First-principles data

Task: estimate the DFT-PBEsol result for monoclinic Hf3 N4 Ti1 (P21/m, No. 11) (+1.2% equibiaxial strain in (100)).
Answer: maximum first-shell Ti–neighbour separation r_max 2.282 angstrom and strain perpendicular to the (100) plane -0.820 %

Task: estimate the DFT-PBE result for orthorhombic Ni3 Ru3 Ti1 W1 (Pmm2, No. 25) (+1.5% equibiaxial strain in (100)).
Answer: maximum first-shell Ti–neighbour separation r_max 2.752 angstrom and strain perpendicular to the (100) plane -1.882 %

Task: estimate the DFT (r2SCAN) result for Pb3HfTi2O9 (Cmmm) (at 4 GPa).
Answer: maximum first-shell Ti–neighbour separation r_max 1.999 angstrom and relative volume change -2.113 %

Task: estimate the DFT (r2SCAN) result for orthorhombic Hf1 Si8 Ti2 Zr1 (Amm2, No. 38) (+2% equibiaxial strain in (001)).
Answer: maximum first-shell Ti–neighbour separation r_max 2.792 angstrom and strain perpendicular to the (001) plane -1.440 %

Q: What does DFT-PBE give for orthorhombic TiSi (titanium monosilicide) (Cmmm, No. 65)?
A: The maximum first-shell Ti–neighbour separation r_max is 2.844 angstrom.

Q: What does DFT-PBEsol give for orthorhombic Co4 Nb2 Ta1 Ti1 (Amm2, No. 38)?
A: The maximum first-shell Ti–neighbour separation r_max is 2.853 angstrom.

Task: estimate the DFT-PBEsol result for monoclinic Hf1 N4 Nb1 Ti2 (P2/m, No. 10) (under an applied pressure of 8 GPa).
Answer: maximum first-shell Ti–neighbour separation r_max 2.111 angstrom and relative volume change -2.501 %

Q: What does DFT-PBE give for ZrTiO4 (Cmmm) (-2% biaxial strain in the (001) plane)?
A: The maximum first-shell Ti–neighbour separation r_max is 2.013 angstrom and the strain perpendicular to the (001) plane is 1.422 %.

Q: What does DFT-PBEsol give for orthorhombic O2 Pb1 S1 Ti1 (Pmm2, No. 25) (under an applied pressure of 9 GPa)?
A: The maximum first-shell Ti–neighbour separation r_max is 1.924 angstrom and the relative volume change is -10.00 %.

Q: What does DFT-PBE give for orthorhombic Mo1 Si4 Ti1 (F222, No. 22) (+4.5% uniaxial strain parallel to [001])?
A: The maximum first-shell Ti–neighbour separation r_max is 3.240 angstrom and the strain averaged over the two transverse directions is -1.276 %.

Q: What does DFT-PBEsol give for monoclinic Nb1 Ta1 Ti2 W4 (P2/m, No. 10) (-0.75% uniaxial strain parallel to [100])?
A: The maximum first-shell Ti–neighbour separation r_max is 2.756 angstrom and the strain averaged over the two transverse directions is 0.270 %.

Q: What does DFT (LDA) give for C54-titanium disilicide?
A: The maximum first-shell Ti–neighbour separation r_max is 2.732 angstrom.